| Compound | Space group | Case | Theory | Remark | net magnetization [μ_B/atom] |
|---|---|---|---|---|---|
| TaRhCoZn | F-43m | (110) surface, 4.2 Å film | optPBE-vdW | - | 0.0 |
| rhombohedral KHoS₂ | R-3m | - | SOGGA | not the ground state | 1.0 |
| orthorhombic EuCa₂Pb₄ | Immm | - | r²SCAN | - | 1.0 |
| FeCo5Zn2 | I4/mmm | (100) surface, 7.9 Å film | HSE06 | - | 1.5 |